Calculated properties

Compound; System; Theory; Remark; H_rel (298 K, separated reactants as zero) [kJ mol⁻¹]
product complex of the gas-phase abstraction Cu(iPr-amd) + O → Cu(CH3CH(CH3)NC(CH2)NCH(CH3)CH3) + OH; "triplet; iPr-amd: N,N'-diisopropylacetamidinate"; r2SCAN-D4//ωB97X-D3(BJ); not checked against measurements; -386.6